r2SCAN run on Ru at the Σ5 (001) twist grain boundary in fcc Cu, one solute atom per 0.64 nm² (remark: only its sign was checked against measurements) finished: Rice-Wang change in the work of separation per solute atom (negative if embrittling) (solute at its most stable site on either fracture surface) = 0.04 eV, change in the work of separation per area (solute at its most stable site on either fracture surface) = 0.01 J/m²
r2SCAN+rVV10 run on otherwise H-saturated 4H-SiC(000-1), reaction SiH3CH3(g) → SiH2CH3* + H* (dissociative adsorption) at two neighbouring top atoms (bare C and bare C), 0.98 nm² slab cell (remark: this method missed its lab check on barriers; a spin crossing wasn't calculated; its electronic state is in doubt) finished: activation barrier (from the adsorbed state) = 0.35 eV, transition-state energy (relative to the separated reactants) = 0.03 eV, reverse barrier = 4.31 eV, overall barrier (largest rise from any state to a later one) = 0.35 eV
r2SCAN run on Sc_Al at the Σ5 (310)[001] STGB in L1₂ Al3Sc, one antisite atom per 1.06 nm² (remark: not checked against measurements) finished: Rice-Wang change in the work of separation per antisite atom (negative if embrittling) (antisite atom at its most stable site on either fracture surface) = 0.16 eV, change in the work of separation per area (antisite atom at its most stable site on either fracture surface) = 0.02 J/m², free-surface segregation energy from a substitutional site in bulk Al3Sc (negative if bound) (antisite atom at its most stable site on either fracture surface) = -1.12 eV
ωB97M-V//r2SCAN+rVV10 run on iPrOH adsorbed on Si(100)-(2×1), with one H on each dimer atom, intact molecule, surface coverage 0.85 nm^-2 (remark: not checked against measurements) finished: adsorption energy (negative if bound) = -0.43 eV
B2GP-PLYP-D3(BJ)//ωB97X-D3(BJ) run on gaseous SiS2, name: silicon disulfide finished: vertical ionization energy = 10.32 eV, adiabatic ionization energy = 10.23 eV
ωB97X-D3(BJ) run on gaseous InCl(NEt2), name: chloro(diethylamido)indium finished: In-Cl distance = 2.462 Å, In-N distance = 2.729 Å, Cl-In-N angle = 76 degrees
optB88-vdW//rev-vdW-DF2 run on reaction Mo(CO)6* → Mo(CO)5* + CO* on Si-terminated tetragonal MoSi2(112) precovered with 2.4 Cl per nm², simulation cell of 1.65 nm² in the surface plane (remark: the same calculation in rev-vdW-DF2 missed its lab check on clean surfaces' barriers) finished: activation barrier from the adsorbed reactant = 0.85 eV, reverse activation barrier from the separately adsorbed products = 1.42 eV, energy of the transition state relative to the gas-phase reactant = 0.14 eV
r2SCAN+rVV10 run on amorphous Si3N4 surface terminated with 4.3 NH2 and 4.3 NH per nm², etch step (*N)3Si(NH2) + HF(g) + H2O(g) → (*N)3SiF + H2O(g) + NH3(g) (HF replacing NH2, with H2O as the proton's relay), at the Si atom initially coordinated to four N atoms at 1.72, 1.75, 1.77 and 1.77 Å, breaking the 1.72 Å bond, 1.16 nm² supercell (remark: its edge-sharing tetrahedra may be unusually reactive; one patch of a glass that a learned potential made; one site of one small amorphous model; the surface is metastable, as it has a lower form) finished: length of the new Si-F bond in the product = 1.61 Å
rev-vdW-DF2 run on AlH3(N(CH3)3) adsorbed on Ru(0001) precovered with 13.8 Al per nm², 1.02 nm² cell (remark: this method missed its lab check on clean surfaces; an adsorbed state may be short-lived) finished: adsorption energy (negative if bound) = -0.95 eV
r2SCAN run on N at the Σ5 (310)[001] symmetric tilt grain boundary in fcc Rh, interstitial, 1.09 solute atoms per nm² finished: shortest N-Rh distance = 1.95 Å, Bader charge of the N solute = -0.85 e, expansion normal to the boundary, relative to the clean one = 0.07 Å
HSE06 on r2SCAN geometries run on amorphous InGaZnO4 generated with a cooling rate of 270 K/ps, In atom (neighbours O at 2.06, 2.15, 2.20, 2.37 and 2.37 Å; nearest metal Ga at 3.30 Å; 4.27 Å from the defect) at an O vacancy (charge +1; the missing O was bonded to 1 In and 2 Zn; nearest metals Zn at 1.9 Å, Zn at 2.0 Å, In at 2.7 Å, Ga at 3.6 Å and Zn at 3.6 Å) (remark: not checked against measurements; a learned potential made the glass; this method's Ga and In couplings were 30 to 70% too small in two measured radicals; the isotropic part lacks core polarization; this form is never the stable one in HSE06) finished: isotropic ¹¹⁵In hyperfine coupling = 58.8 MHz, principal ¹¹⁵In hyperfine value (smallest in size) = 57.7 MHz, principal ¹¹⁵In hyperfine value (middle in size) = 57.9 MHz, principal ¹¹⁵In hyperfine value (largest in size) = 61.0 MHz
r2SCAN on r2SCAN+rVV10 geometries run on Al2O3 (amorphous, 7.2 surface F per nm²) (remark: one small patch, and a learned potential made the glass; the surface is metastable, as it has a lower form) finished: electronic dielectric constant (in the middle of a thin slab, along its normal) = 2.7
RPBE//rev-vdW-DF2 run on AlBr* → Al* + Br* on Mo(110) (remark: an earlier saddle may be higher; the saddle is mainly another motion than the bond's breaking) finished: activation barrier from the adsorbed reactant = 0.44 eV, energy of the transition state relative to the gas-phase reactant = -1.97 eV
scalar-relativistic r2SCAN run on an isolated pair of neutral Co and I atoms, lowest electronic state found, spin-unrestricted finished: expectation value of S² (0.7 Å apart) = 0.00, expectation value of S² (0.8 Å apart) = 0.00, expectation value of S² (0.9 Å apart) = 0.00, expectation value of S² (1 Å apart) = 0.00, expectation value of S² (1.1 Å apart) = 0.00, expectation value of S² (1.2 Å apart) = 2.00
scalar-relativistic Hartree-Fock run on an isolated pair of neutral Os and Bi atoms, lowest electronic state found, relative to the separate atoms (remark: not checked against measurements) finished: interaction energy (1 Å apart) = 383.3 eV, interaction energy (1.1 Å apart) = 248.3 eV
ωB97M-V//ωB97X-D3(BJ) run on gas-phase dissociative electron attachment e⁻ + GeMe3(OiPr) → GeMe3⁻ + OiPr (remark: not checked against measurements) finished: thermochemical threshold energy at 0 K = 2.83 eV
r2SCAN run on asymmetric 48.2° grain boundary (5 -7 1)/(-1 -1 1) (Σ15) in fcc Ir finished: excess volume per area = 0.34 Å, shortest Ir-Ir distance = 2.52 Å
r2SCAN+rVV10 run on RuCp2 adsorbed on bare monoclinic ZrO2(-111), intact molecule, surface coverage 0.75 nm^-2 (remark: not checked against measurements) finished: adsorption energy (negative if bound) = -0.92 eV
rev-vdW-DF2//r2SCAN+rVV10 run on amorphous SiO2 film surface with an areal OH density of 4.1/nm², reaction O-H* + PH2(tBu) → O-PH2* + isobutane (PH2(tBu) = (tert-butyl)phosphine), lateral cell area: 1.45 nm² (remark: not checked against measurements; one patch of a glass that a learned potential made; the slab has a lower form) finished: reaction energy (from the separated reactants to the separated products) = -0.38 eV
r2SCAN run on Ga-Zn-O in the amorphous phase (Ga:Zn at. ratio 1:1), O atom (bonded to 2 Ga and 1 Zn; 3.21 Å from the defect) at an O vacancy (charge 0; the missing O was bonded to 3 Ga; nearest metals Ga at 1.5 Å, Ga at 1.7 Å, Ga at 2.7 Å, Zn at 3.1 Å and Zn at 3.2 Å) (remark: such values missed their lab check; a learned potential made the glass) finished: quadrupole coupling C_Q of ¹⁷O = 4.83 MHz, field-gradient asymmetry η = 0.59
detailed balance with unit sticking on optB88-vdW//rev-vdW-DF2 run on CoCl2* on Co/Si-terminated CoSi(100) (remark: the same calculation in rev-vdW-DF2 missed its lab check on binding energies) finished: log10 of the desorption rate constant in s⁻¹ (200 °C) = -22.3, log10 of the desorption rate constant in s⁻¹ (300 °C) = -15.3, log10 of the desorption rate constant in s⁻¹ (400 °C) = -10.5
ωB97M-V//ωB97X-D3(BJ) run on gaseous SeCl(OiPr), name: chloro(isopropoxo)selenium (remark: the ion is at best metastable) finished: change in the cation's energy on relaxing from the neutral's geometry = -0.36 eV
HSE06 run on rutile SnO2 in P42/mnm, Cu on Sn's site, in its lowest form at each charge (remark: the supercell may bias an open shell's anisotropy; not checked against measurements) finished: lowest principal value of the elastic dipole (positive if it expands the crystal) (charge +1, Fermi level at the valence band top) = -10.3 eV, middle principal value of the elastic dipole (positive if it expands the crystal) (charge +1, Fermi level at the valence band top) = -5.5 eV, highest principal value of the elastic dipole (positive if it expands the crystal) (charge +1, Fermi level at the valence band top) = 6.3 eV
r2SCAN+rVV10 run on CuCl2(001), reaction Cu(N2H4)* + 2 Cl* → Cu vacancy + CuCl2(N2H4)(g) at a top Cu atom (originally bonded to 4 Cl), 1.67 nm² cell (remark: not checked against measurements; a lower magnetic state may exist; a state may be metastable) finished: desorption energy of the etch product = 2.53 eV
r2SCAN+rVV10 run on rs-Al0.83Sc0.17N with 12.5 cation% Y, fully relaxed, single Al34Sc8Y6N48 SQS (remark: this method missed its lab check) finished: energy relative to the wurtzite phase = 225.4 meV per formula unit
HSE06 on r2SCAN geometries run on Ga-Zn-O in the amorphous phase (Ga:Zn at. ratio 1:5), O atom (neighbours Zn at 1.88 Å (which has 2 O), Zn at 2.01 Å (3 O), Ga at 2.05 Å (5 O), Zn at 2.23 Å (4 O); 2.55 Å from the defect) at an O vacancy holding one H (charge 0; as H on metal; the missing O was bonded to 4 Zn; nearest metals Zn at 1.8 Å, Zn at 1.8 Å, Zn at 2.2 Å, Zn at 2.7 Å and Zn at 3.3 Å) (remark: a learned potential made the glass; it may ionize in a larger cell; this form is never the stable one in HSE06) finished: net s spin on the atom (in its PAW sphere) = 0.007 electrons, net p spin on the atom (in its PAW sphere) = 0.056 electrons
PBEsol run on wurtzite GaN in P6_3mc, point defect As_Ga, uncharged finished: distance from As to N (the 3 nearest N) = 1.97 Å, stretching force constant between As and N (the 3 nearest N) = 7.5 eV/Å², distance from As to N (the 4th nearest N) = 2.63 Å, stretching force constant between As and N (the 4th nearest N) = 0.1 eV/Å²
ωB97M-V//ωB97X-D3(BJ) run on gaseous NiCl2(PH3), name: dichloro(phosphine)nickel finished: Ni 3d share of the extra electron's orbital in the relaxed anion = 90 %, Cl 3p share of the extra electron's orbital in the relaxed anion = 9 %, root-mean-square radius of the extra electron's orbital in the relaxed anion = 1.1 Å
ωB97M-V//ωB97X-D3(BJ) run on gas-phase dissociative electron attachment e⁻ + SnMe(OH)3 → SnMe(OH)2 + OH⁻ (remark: not checked against measurements) finished: thermochemical threshold energy at 0 K = 2.21 eV
LAK on r2SCAN geometries run on Ga-Zn-O in the amorphous phase (Ga:Zn at. ratio 2:1), O atom (of a hydroxyl; neighbours Ga at 2.00 Å (which has 3 O), Ga at 2.03 Å (5 O); H at 0.967 Å; 0.97 Å from the defect) at interstitial H (charge -1; as a hydroxyl; nearest metals Ga at 2.5 Å, Ga at 2.5 Å, Zn at 2.6 Å, Zn at 2.7 Å and Ga at 3.1 Å) (remark: such values missed their lab check; a learned potential made the glass; metals trap two of the electrons, and in HSE06 such forms are almost never as stable as charge +1; includes a lasting rearrangement of the glass; the sign means little, as η is near 1) finished: quadrupole coupling C_Q of ¹⁷O = -6.59 MHz, field-gradient asymmetry η = 0.85
HSE06 on r2SCAN geometries run on ZnO in P63mc, Ga on Zn's site at the inversion domain boundary of the type IDB* on (10-10), charge +1 (remark: not checked against measurements) finished: segregation energy (on the site nearest the fault plane, negative if bound) = 0.050 eV, segregation energy (on the lowest site near the fault, negative if bound) = -0.087 eV
r2SCAN+rVV10 run on tetragonal (P42/nmc) Hf0.5Zr0.5O2 with W on 12.5% of the cation sites and compensating vacancies on 6.25% of the cation sites, stress-free, one quasi-random Zr14Hf12W4O64 cell (remark: the tetragonal cell is distorted, and is tetragonal only on average) finished: effective coordination number of O = 2.9, mean bond length of O = 2.084 Å